Mg3Ni20B6 in Fm-3m, (111) slab; r2SCAN meta-GGA; r2SCAN-calculated carbon adsorption energy ΔE_C 1.95 eV; r2SCAN-calculated oxygen adsorption energy ΔE_O -0.66 eV; difference in adsorption energies (C minus O) at the r²SCAN level 2.61 eV
NaScTe2 in R-3m; r2SCAN+rVV10; V/N 28.4 Å³/atom
Ca2MoRe2O12 in C2/c; r2SCAN meta-GGA; V/N 14.3 Å³/atom
Sr2NdTaO6 in P21/c; r2SCAN meta-GGA; crystallographic density D_x 6.70 g cm⁻³; E_hull (compound itself excluded from the hull) -7 meV atom⁻¹
BiGeTe3 in R-3; QSGW; calculated band-gap energy 1.07 eV
Ag2Nb13S24 in P3m1; r2SCAN meta-GGA; net magnetic moment μ 0.00 μB/atom
Ta3WNi2N in Fd-3m; r2SCAN meta-GGA; ΔE_f -0.62 eV per atom
Sc6Fe2Al in Immm; r2SCAN meta-GGA; V/N 20.4 Å³/atom
Sc2CBi in R-3m; r2SCAN meta-GGA; ΔE_f -0.77 eV per atom
Ba2PdO3 in Immm; HSE06 hybrid DFT; calculated minimum direct band gap 2.18 eV; calculated energy gap including spin-orbit interaction 1.72 eV; crystallographic density D_x 6.83 g cm⁻³; E_hull (compound itself excluded from the hull) -40 meV atom⁻¹
TiPd3 in I4/mmm; r2SCAN meta-GGA; crystallographic density D_x 10.27 g cm⁻³; E_hull (compound itself excluded from the hull) 42 meV atom⁻¹; crystal binding energy relative to isolated atoms 4.86 eV per atom; DOS(E_F) 0.44 per eV per atom
rhombohedral GeSe; DD-r2SCANH with spin-orbit coupling; energy by which the lowest direct gap exceeds the band gap with the DD-r2SCANH functional 0.07 eV